Computed values

crystal & symmetry & case & functional & remark & result \\
\hline
silicon disulfide & P2$_{1}$/c, No. 14 & In incorporated on the Si sublattice (InSi), In doping level: 12.5% & r²SCAN & - & total spin moment m$_{s}$ of the cell 1 Bohr magnetons; maximum site-projected spin moment 0.257 Bohr magnetons \\
Ba3Ni2O6 & I4/mmm & (101) surface, 7.6 Å film & BEEF-vdW & - & work function 4.45 eV \\
hexagonal hafnium diboride & - & (10$\bar{1}$1) face, slab thickness = 14.9 Å & HSE & doubtful: it includes the strain energy of another functional's geometry & E$_{surf}$ 3.18 J/m2 \\
LaPd2Al4Si & P4/nmm & Sn substituting for Si, 1 in 4 & WC & - & density of states within about 0.4 eV of the Fermi energy 0.363 states/eV per atom \\
monoclinic aluminum niobate & - & (110) face, slab thickness = 7.2 Å & r²SCAN & - & E$_{surf}$ 0.87 J/m2 \\
Mo4MgAl19 & C2 & far pair & GGA-PBEsol & - & density of states within about 0.4 eV of the Fermi energy 0.242 states/eV per atom; energy change ΔE on forming the pair from isolated defects 0.096 eV \\
RhNi$_{5}$Cu$_{6}$ & P2/m, No. 10 & (001) face, slab thickness = 6.1 Å & r²SCAN & - & computed band gap 0.00 eV \\
Cu$_{8}$Se & I4/mmm, No. 139 & (100) face, slab thickness = 3.9 Å & HSE & - & computed band gap 0.00 eV \\
RbMnAs & P4/nmm, No. 129 & neutral Mn on the As site (MnAs), supercell size: 24 atoms, reference: pure elements & MACE-MPA-0 (machine-learned potential) & - & E$_{f}$ 3.49 eV \\
NiAu$_{3}$As$_{8}$ & R$\bar{3}$, No. 148 & neutral As vacancy (VAs) (next to 1 As, 2 Au and 1 Ni), supercell of 24 atoms & GGA-PBEsol & - & density of states within about 0.4 eV of the Fermi energy 0.421 states/eV per atom \\
Al5PAsSb3 & R3m & - & MACE-MPA-0 (machine-learned potential) & without LO-TO splitting & highest-frequency Γ mode without LO–TO splitting 390 cm⁻¹ \\
Fe2RhAu & - & (100) film, about 8 Å thick ({110} on the underlying tetragonal axes), with Ag for the outermost Au & TM & - & work function 4.60 eV \\
potassium orthovanadate & I$\bar{4}$2m, No. 121 & (100) face, slab thickness = 11.1 Å & HSE & - & computed band gap 4.31 eV \\
Rh$_{2}$PtNiAl$_{4}$ & R$\bar{3}$m, No. 166 & neutral Rh vacancy (VRh), supercell size: 32 atoms, reference: pure elements & GGA-PBEsol & - & E$_{f}$ 1.39 eV \\
Ti$_{7}$Sn$_{4}$ & R$\bar{3}$m, No. 166 & (10$\bar{1}$1) face, slab thickness = 14.3 Å & r2SCAN-L & - & density of states within about 0.2 eV of the Fermi energy 1.080 states/eV per atom \\
PdSnSe$_{3}$ & C2/m, No. 12 & Al incorporated on the Pd sublattice (AlPd), substituted fraction x = 1/6 & r2SCAN+rVV10 & doubtful & substitution energy -0.12 eV \\